We ran PBEsol on HSE06 geometries on the Ta–Sc complex (Ta_{Hf}–Sc_{Hf}) in monoclinic HfO2 (charge -1, spin 1/2, about C1 symmetry, nucleus: Sc with 7 O at 2.06 to 2.34 Å, part of the defect, 3.25 Å from the atom with the most spin) (remark: not checked against measurements) and found that its e²qQ/h of ⁴⁵Sc is -8.33 MHz.
We ran PBEsol on HSE06 geometries on the Sc–C complex (Sc_{Zr}–C_{O}) in monoclinic O2Zr (space group P2_1/c, no. 14) (charge +1, spin 1, on the O site with 3 Zr at a mean 2.09 Å, about C1 symmetry, nucleus: Sc with 6 O at 2.03 to 2.22 Å and 1 C at 2.37 Å, part of the defect, 2.37 Å from the atom with the most spin) (remark: not checked against measurements; the sign means little, as η is near 1) and found that its e²qQ/h of ⁴⁵Sc is 14.5 MHz.
When the Sc–B complex (Sc_{Al}–B_{Al}) in wurtzite AlN (space group P6_3mc, no. 186) (charge -1, spin 1/2, about C1 symmetry, nucleus: Sc with 5 N at 2.08 to 2.86 Å, part of the defect and with the most spin) is calculated with HSE (remark: not checked against measurements), the e²qQ/h of ⁴⁵Sc is -22.6 MHz and the quadrupolar asymmetry parameter ηQ is 0.76.
When the Sc–B complex (Sc_{Ga}–B_{Ga}) in wurtzite GaN (space group P6_3mc, no. 186) (charge +1, spin 1/2, about Cs symmetry, nucleus: Sc with 4 N at 2.05 to 2.16 Å, part of the defect, 3.17 Å from the atom with the most spin) is calculated with HSE (remark: not checked against measurements), the e²qQ/h of ⁴⁵Sc is -11.4 MHz and the quadrupolar asymmetry parameter ηQ is 0.04.